Calculated properties

thermal Co ALD on Co(0001) with Co(tmeda)Cl$_{2}$ as the precursor and CH$_{3}$CH(CH$_{3}$)OH as the co-reactant, doses: 10 Pa for 2 s then 100 Pa for 10 s, with 5 s purges, tmeda: tetramethylethylenediamine; a mean-field microkinetic model on r2SCAN+rVV10//rev-vdW-DF2 (worse than guessing on published processes) (remark: this model missed its lab check; the model has no sink for the precursor's carbon, so any that stays limits growth; no growth of Co; that may be false, as this functional puts deposition too far uphill); net GPC (Co, 300 °C): 0.00 atoms/nm²; net GPC (Co, 400 °C): 0.00 atoms/nm²
thermal ALD of CoSi2 on Co/Si-terminated CoSi2(110) from Co(tmeda)Cl2, then SiH4, then H2, doses: 10 Pa for 2 s then 100 Pa for 10 s then 100 Pa for 10 s, with 5 s purges, tmeda: tetramethylethylenediamine; a mean-field microkinetic model on optB88-vdW//rev-vdW-DF2 (worse than guessing on published processes) (remark: this model missed its lab check; growth from the precursor alone may be false; the model has no sink for the precursor's carbon, so any that stays limits growth; some by-products' volatility is assumed; saturation is unsure, as dense layers rebuild the surface; self-limited growth, with solid Si3N4 favoured; the amount may depend on the film's assumed reach); net GPC (Co, 200 °C): 16 atoms/nm²; net GPC (Si, 200 °C): 31 atoms/nm²
thermal ALD of CoSi on Co/Si-terminated CoSi(100) from CoCp2, then Si3H8, doses: 10 Pa for 2 s then 100 Pa for 10 s, with 5 s purges; a mean-field microkinetic model on rev-vdW-DF2 (worse than guessing on published processes) (remark: this model missed its lab check; growth from the precursor alone may be false; the model has no sink for the precursor's carbon, so any that stays limits growth; no growth of CoSi, with solid SiC favoured; that may be false, as this functional puts deposition too far uphill); net GPC (Co, 100 °C): 0.00 atoms/nm²; net GPC (Si, 100 °C): 0.00 atoms/nm²